DFT results

crystal  case  functional  remark  result
In-Ga-O in the amorphous phase (In:Ga at. ratio 2:1)  In atom (bonded to 6 O; 3.31 Å from the defect) at interstitial H (charge +1; as a hydroxyl; nearest metals In at 2.5 Å, In at 2.6 Å, In at 2.8 Å, Ga at 2.9 Å and In at 3.0 Å)  LAK on r2SCAN geometries  such values missed their lab check, which had only other elements; a learned potential made the glass; includes a lasting rearrangement of the glass  C_Q (e²qQ/h) of ¹¹⁵In -224 MHz
amorphous In-Zn oxide (In:Zn = 2:1)  In atom (bonded to 5 O at 2.08 to 2.15 Å), defect-free, quenched sample 7  r2SCAN meta-GGA  such values missed their lab check, which had only other elements; a learned potential made the glass  C_Q (e²qQ/h) of ¹¹⁵In 205 MHz; quadrupolar asymmetry parameter η$_{Q}$ 0.46